| Formula | Theory | Remark | Result |
|---|---|---|---|
| CF2* → CF* + F* on Rh(211) | harmonic transition-state theory on optB88-vdW//rev-vdW-DF2 | the same calculation in rev-vdW-DF2 missed its lab check on barriers | base-10 logarithm of the forward reaction rate constant in s⁻¹ at 200 °C 6.4; base-10 logarithm of the forward reaction rate constant in s⁻¹ at 300 °C 7.5; base-10 logarithm of the forward reaction rate constant in s⁻¹ at 400 °C 8.3; base-10 logarithm of the per-site reverse rate constant in s⁻¹ at 300 °C and unit coverages 0.0 |
| CH3NC(CH)O* + O* -> CH3NC(C)O* + OH* on Ru (10-11) | harmonic transition-state theory on r2SCAN+rVV10//rev-vdW-DF2 | the same calculation in rev-vdW-DF2 missed its lab check on barriers | log10(kf/s⁻¹) at 200 °C, per site at unit coverages 0.1; log10(kf/s⁻¹) at 300 °C, per site at unit coverages 2.3; log10(kf/s⁻¹) at 400 °C, per site at unit coverages 3.9; base-10 logarithm of the per-site reverse rate constant in s⁻¹ at 300 °C and unit coverages 2.2 |